hexagonal WCo7 (space group No. 187); DFT-r2SCAN; Re εr at 633 nm wavelength 1.2; ε″(633 nm) 46
Zr6BAs2 (space group P-62m); DFT-r2SCAN; Re εr at 633 nm wavelength 0.31; ε″(633 nm) 26
hexagonal Y5Pt3 (space group No. 193); DFT-r2SCAN; Re εr at 633 nm wavelength -6.0; ε″(633 nm) 19
orthorhombic Cu3Ag (space group No. 74); DFT-r2SCAN; Re εr at 633 nm wavelength -10; ε″(633 nm) 6.4
tetragonal SrZnSb2 (space group No. 139); r2SCAN+rVV10; Re εr at 633 nm wavelength 7.2; ε″(633 nm) 4.2
tetragonal YPd7Ga2 (space group No. 139); DFT-r2SCAN; Re εr at 633 nm wavelength -1.0; ε″(633 nm) 27
orthorhombic VMo5Rh6 (space group No. 71); DFT-r2SCAN; Re εr at 633 nm wavelength -4.9; ε″(633 nm) 44
Sn6TeSe5 (space group C2/m); r2SCAN+rVV10; Re εr at 633 nm wavelength 12; ε″(633 nm) 44
tetragonal La2Pd4ZnP3 (space group No. 115); DFT-r2SCAN; Re εr at 633 nm wavelength 0.81; ε″(633 nm) 13
tetragonal CaLaPd5Si2 (space group No. 123); DFT-r2SCAN; Re εr at 633 nm wavelength -3.6; ε″(633 nm) 19
monoclinic NbAs2 (space group No. 12); DFT-r2SCAN; Re εr at 633 nm wavelength 21; ε″(633 nm) 18
L12 TiIr3 (space group Pm-3m); DFT-r2SCAN; Re εr at 633 nm wavelength 27; ε″(633 nm) 35
tetragonal ZrRh2Zn (space group No. 123); DFT-r2SCAN; Re εr at 633 nm wavelength 1.8; ε″(633 nm) 22
SnSbAs2 (space group Cm); r2SCAN+rVV10; Re εr at 633 nm wavelength -9.5; ε″(633 nm) 35
monoclinic Rh4GeSb3 (space group No. 6); DFT-r2SCAN; Re εr at 633 nm wavelength 9.8; ε″(633 nm) 24
trigonal ScHfCu2Ge2 (space group No. 156); DFT-r2SCAN; Re εr at 633 nm wavelength 4.9; ε″(633 nm) 29
tetragonal CaRh2Zn2B (space group No. 123); DFT-r2SCAN; Re εr at 633 nm wavelength -0.29; ε″(633 nm) 14
orthorhombic HfZrNiCu (space group No. 38); DFT-r2SCAN; Re εr at 633 nm wavelength -3.4; ε″(633 nm) 18
tetragonal La2Zn4GaGe3 (space group No. 115); DFT-r2SCAN; Re εr at 633 nm wavelength 1.9; ε″(633 nm) 25
tetragonal BaAuAl6 (space group No. 123); DFT-r2SCAN; Re εr at 633 nm wavelength 8.6; ε″(633 nm) 22
tetragonal IrPd3In4 (space group No. 123); DFT-r2SCAN; Re εr at 633 nm wavelength -2.5; ε″(633 nm) 9.7
cubic Y6CoIn2 (space group No. 225); DFT-r2SCAN; Re εr at 633 nm wavelength -0.48; ε″(633 nm) 20
rhombohedral graphite (C) (space group No. 166); r2SCAN+rVV10; Re εr at 633 nm wavelength 4.6; ε″(633 nm) 5.8
TaVGaC (space group P-3m1); DFT-r2SCAN; Re εr at 633 nm wavelength 6.0; ε″(633 nm) 20